Compound & Space group & Theory & Longitudinal sound speed in the polycrystalline material [km s⁻¹] & Shear sound speed (polycrystalline) [km s⁻¹] & Debye temperature derived from elastic moduli [K] \\
\hline
In2MgSr & Fm-3m, no. 225 & DFT-LDA & 3.324 & 1.643 & 186.4 \\
GaAlIn4P2As4 & Cm, no. 8 & DFT (PBEsol) & 4.616 & 2.545 & 287.2 \\
LaPt4Ag & F-43m & PET-MAD-S 1.6 (machine-learned potential) & 3.788 & 1.883 & 237.2 \\
AlRuMo6 & Pm-3, no. 200 & DFT (PBEsol) & 6.267 & 3.046 & 413.5 \\